DFT results

K3MoO3F3 (R3), tantalum substitutional on molybdenum, 25% Ta doping by DFT-HSE06 => lattice constant a 6.272 Å, lattice constant c 15.52 Å, mean distance from the doped site to its 3 nearest neighbours 1.860 Å, change in volume per atom 0.929 %